Simulation summary

RbGaF4 (space group P4/mmm) was studied in PET-MAD-S 1.6 (machine-learned potential), where its lowest optical phonon at the zone centre (negative if imaginary) equals 65.44 cm⁻¹.

Within optPBE-vdW, NbFeNiSi2 (space group I-4m2) is found to have a lowest optical phonon at the zone centre (negative if imaginary) of 134.3 cm⁻¹.

Within HSE06, NbVFe (space group Imma) is found to have a lowest optical phonon at the zone centre (negative if imaginary) of 83.00 cm⁻¹.

Within BEEF-vdW, MnS2 (manganese disulfide) (space group P-3m1) is found to have a lowest optical phonon at the zone centre (negative if imaginary) of 246.6 cm⁻¹.

Within HSE06, MgLa2GaN (space group P4/mmm) is found to have a lowest optical phonon at the zone centre (negative if imaginary) of 22.34 cm⁻¹.

Na3TeO3F3 (space group R3) (P = 6 GPa) was studied in MACE-MPA-0+D3(BJ) (machine-learned potential), where its lowest optical phonon at the zone centre (negative if imaginary) equals 140.9 cm⁻¹.

Within PET-OMat-S (machine-learned potential), AgCuHgSiTe4 (space group I-4) is found to have a lowest optical phonon at the zone centre (negative if imaginary) of 28.61 cm⁻¹.

Within HSE06, Na2InRhCl6 (space group R3) is found to have a lowest optical phonon at the zone centre (negative if imaginary) of 70.63 cm⁻¹.

TeI3 (space group Cm) (on the lattice of TeBr3) was studied in r²SCAN+D3(BJ), where its lowest optical phonon at the zone centre (negative if imaginary) equals 37.09 cm⁻¹.

TiNb5Sb2 (space group P-4m2) was studied in MACE-MPA-0 (machine-learned potential), where its lowest optical phonon at the zone centre (negative if imaginary) equals 102.2 cm⁻¹.

Within PET-MAD-S 1.6 (machine-learned potential), Cd4SSeTe2 (space group R3m) (+1% biaxial strain in the (0001) plane) is found to have a lowest optical phonon at the zone centre (negative if imaginary) of 20.05 cm⁻¹.

Within PBEsol, AgZn4 (space group C2/m) is found to have a lowest optical phonon at the zone centre (negative if imaginary) of 78.14 cm⁻¹, an electron-phonon coupling constant λ of 0.413 and an electrons' mean free path at 300 K of 14.89 nm. In the lab, Ag0.20Zn0.80 (alloy, P63/mmc) shows an electron–phonon coupling constant of 0.303.

Within r2SCAN, Al2TeSSe (space group Cc) is found to have a lowest optical phonon at the zone centre (negative if imaginary) of 54.99 cm⁻¹, a mean electronic relative permittivity of 4.950 and a long-wavelength refractive index (mean over directions) of 2.225.

MoNi3 (space group Pmmn) was studied in EAM (force field) (remark: doubtful: it relaxed to a cell whose proportions differ from the given one's by over 8%), where its lowest optical phonon at the zone centre (negative if imaginary) equals 38.96 cm⁻¹.

Within HSE06, MgC2 (magnesium acetylide) (space group C2/m) is found to have a lowest optical phonon at the zone centre (negative if imaginary) of 152.8 cm⁻¹.

CdZn2Se3 (space group P3m1) (at 3 GPa) was studied in HISS, where its lowest optical phonon at the zone centre (negative if imaginary) equals 37.35 cm⁻¹.

Within HSE06, MgZrTeO6 (space group P312) (under biaxial strain of +2% in the (11-20) plane) is found to have a lowest optical phonon at the zone centre (negative if imaginary) of 68.86 cm⁻¹.

BaSrLi4 (space group Immm) was studied in MACE-MPA-0 (machine-learned potential), where its lowest optical phonon at the zone centre (negative if imaginary) equals -53.54 cm⁻¹.

InAlB2P4 (space group Pmm2) (P = 2.5 GPa) was studied in HSE06, where its lowest optical phonon at the zone centre (negative if imaginary) equals 92.99 cm⁻¹.

MnPt5 (space group Cmmm) was studied in MACE-MPA-0 (machine-learned potential), where its lowest optical phonon at the zone centre (negative if imaginary) equals 85.61 cm⁻¹.

Within PET-OMat-S (machine-learned potential), Ta2Mo3 (space group R-3m) (cell parameters taken from V2Mo3) is found to have a lowest optical phonon at the zone centre (negative if imaginary) of 179.2 cm⁻¹.

N (space group C2/c) (at 6 GPa) was studied in rVV10, where its lowest optical phonon at the zone centre (negative if imaginary) equals 118.6 cm⁻¹.

CsRb3K2As2 (space group P3m1) (P = 3 GPa) was studied in PBEsol, where its lowest optical phonon at the zone centre (negative if imaginary) equals 41.86 cm⁻¹.

Within r2SCAN, 2H-silver aluminum oxide (+3.38% [11-20]/[0001] shear strain) is found to have a lowest optical phonon at the zone centre (negative if imaginary) of 49.12 cm⁻¹, a mean lattice thermal conductivity at 300 K of 42.04 W/(m K), a lattice thermal conductivity across the c axis at 300 K of 45.22 W/(m K), a lattice thermal conductivity along the c axis at 300 K of 35.66 W/(m K) and a mean lattice thermal conductivity at 300 K with a single isotope of each element of 42.60 W/(m K).

GeS2 (space group I41/amd) was studied in HISS, where its lowest optical phonon at the zone centre (negative if imaginary) equals -257.8 cm⁻¹.

Li2Cu2SeTe (space group P-6m2) was studied in PET-MAD-S 1.6 (machine-learned potential), where its lowest optical phonon at the zone centre (negative if imaginary) equals -64.99 cm⁻¹.

Within PBEsol, SrCdAg5 (space group I-4m2) is found to have a lowest optical phonon at the zone centre (negative if imaginary) of 64.49 cm⁻¹.

Within r2SCAN, CuAuCdGeTe4 (space group I-4) (on the lattice of CuAuCdSiTe4) is found to have a lowest optical phonon at the zone centre (negative if imaginary) of 23.51 cm⁻¹.

Within r2SCAN, Mo4Cr (space group I4/m) is found to have a lowest optical phonon at the zone centre (negative if imaginary) of 166.9 cm⁻¹.

Within HSE06, Y2In2GaN5 (space group R-3m) (under biaxial strain of -0.75% in the (10-10) plane) is found to have a lowest optical phonon at the zone centre (negative if imaginary) of 46.19 cm⁻¹.

Within PBEsol, RbRhSe2 (space group R3m) is found to have a lowest optical phonon at the zone centre (negative if imaginary) of 74.02 cm⁻¹, a mean lattice thermal conductivity at 300 K of 4.971 W/(m K), a lattice thermal conductivity across the c axis at 300 K of 6.412 W/(m K), a lattice thermal conductivity along the c axis at 300 K of 2.091 W/(m K) and a mean lattice thermal conductivity at 300 K with a single isotope of each element of 5.045 W/(m K).

Ti3MoCuNi (space group I4/mmm) (+2% biaxial strain in the (110) plane, other dimensions held) was studied in r2SCAN, where its lowest optical phonon at the zone centre (negative if imaginary) equals -52.07 cm⁻¹.